Simulation summary

C40 tantalum digermanide (space group No. 181) by OFR2 → electronic DOS in a window of about ±0.2 eV centered on the Fermi energy 0.354 states/eV per atom
Ga2Te5 (space group I4/m), +3.6% shear strain between [001] and [110] by DFT (r2SCAN) → average nearest-neighbor distance 2.702 angstrom, shortest Ga–neighbor distance in the first coordination shell 2.644 angstrom, maximum first-shell bond length around gallium 2.657 angstrom